| crystal | symmetry | case | theory | result | experiment |
|---|---|---|---|---|---|
| CoNiB | Ima2, orthorhombic | (112)-oriented surface | DFT-r2SCAN | surface energy 2.4 J m-2 | - |
| TiO | R-3, rhombohedral | - | r²SCAN+U | E_form -2.6 eV atom⁻¹ | TiO (phase not stated): formation enthalpy = -542.9 kJ/mol (298 K) |
| Ga5Ge2Bi | P1, triclinic | - | DFT-r2SCAN | volume per atom 24 Å³/atom | - |
| Ca2Ga(CN2)2N | P21 | - | DFT-r2SCAN | volume per atom 13 Å³/atom | - |